Simulation summary

| Formula | Symmetry | Case | Method | Change in net spin moment caused by a single vacancy [Bohr magnetons] |
|---|---|---|---|---|
| ScHf5N4 | C2/m | neutral N vacancy | DFT-r2SCAN | 0.00 |
| MoAlB MAB phase | - | neutral Al vacancy (V_Al) | DFT-r2SCAN | 0.00 |
| ordered In0.5Ga0.5N | I-42d | neutral N vacancy (V_N) | DFT-r2SCAN | 0.00 |
| KBa4Sr3Bi3Te3 | R3 | neutral Te vacancy (V_Te) | r2SCAN+rVV10 | 0.00 |
| MnFe3Al4 | P4/mmm | neutral Fe vacancy (V_Fe) | DFT-r2SCAN | -2.19 |
| TiNbC | P3m1 | neutral C vacancy (V_C) | DFT-r2SCAN | -6.24 |
| KHf2N3 | I4/mmm | neutral N vacancy (V_N) | DFT-PBEsol | 0.00 |
| Ni3Th9O16 | P-3m1 | neutral O vacancy (V_O) | DFT-r2SCAN | 0.00 |
| AlTi4N4 | P63/mmc | neutral Al vacancy (V_Al) | DFT-r2SCAN | 0.00 |
| KCu3Ge4Si3S12 | P-43n | neutral Ge vacancy | r2SCAN+rVV10 | 1.95 |
| Hf12Nb37Ge23 | Pm | neutral Nb vacancy | DFT-r2SCAN | 0.00 |
| ordered Cs0.5K0.5Ge | P23 | neutral K vacancy (V_K) | DFT-r2SCAN | 0.99 |
| Zr5AgHg2 | I4/mmm | neutral Ag vacancy (V_Ag) | DFT-r2SCAN | 0.29 |
| TaNiPd | P4/nmm | neutral Ni vacancy | DFT-r2SCAN | 0.00 |
| Mn4VN5 | I-4 | neutral N vacancy | DFT-r2SCAN | 0.86 |
| Ca4SiTe2 | I-42d | neutral Te vacancy (V_Te) | DFT-r2SCAN | 0.00 |
| Hf2Bi | C2/m | neutral Hf vacancy (V_Hf) | DFT-r2SCAN | 0.00 |
| Sc4SbO4(AsO4)3 | P-4m2 | neutral O vacancy (V_O) | DFT-r2SCAN | 0.00 |
| TaNbC | Pmc21 | neutral C vacancy (V_C) | DFT-r2SCAN | 0.00 |
| CaSn2Te3 | P4/mmm | neutral Ca vacancy (V_Ca) | DFT-r2SCAN | 0.00 |
| CrRe3N2 | Amm2 | neutral N vacancy (V_N) | DFT-r2SCAN | 0.18 |
| La2Ni3PdSb4 | Pccm | neutral Ni vacancy (V_Ni) | DFT-r2SCAN | 0.00 |
| Ba3AuO4 | Cmmm | neutral O vacancy | r2SCAN+rVV10 | 0.00 |
| Pd5Pb3 | C2/c | neutral Pd vacancy (V_Pd) | DFT-r2SCAN | 0.00 |
| WCoIr2 | Cmcm | neutral Co vacancy (V_Co) | DFT-r2SCAN | 2.51 |
| Cr2(TeO3)3 | P-3c1 | neutral Te vacancy (V_Te) | DFT-r2SCAN | 4 |
| SrPu2O4 | Pnma | neutral Sr vacancy | DFT-r2SCAN | 0.35 |
| Zr6RuSb2 | P-62m | neutral Sb vacancy (V_Sb) | DFT-r2SCAN | 0.00 |
| Zr3Au4Sn4 | I-42m | neutral Sn vacancy | DFT-r2SCAN | 0.00 |
| CuAl5O9 | P-3 | neutral O vacancy (V_O) | DFT-r2SCAN | -2 |
| Hf9Al8B12 | P-3m1 | neutral Al vacancy (V_Al) | DFT-r2SCAN | 0.00 |
| Ca2PaN3 | C2/c | neutral N vacancy (V_N) | DFT-r2SCAN | 0.00 |